Calculated properties

compound, system, functional, remark, "isotropic 91Zr hyperfine splitting constant of the atom bearing the most spin density, in the 0 charge state [MHz]"
near-interface V_O–H defect in the o-Hf0.5Zr0.5O2(100)/a-Al2O3 stack, at a depth of 0.0 Å in amorphous Al2O3 from interface 1, HSE06 hybrid DFT, one site in one model; this method missed its lab check, 91.4
an O vacancy with added F near the interface of amorphous ZrO2 on amorphous Al2O3, 0.1 Å into the amorphous Al2O3 from interface 1, HSE06 hybrid DFT, one site in one model; this method missed its lab check, 62.5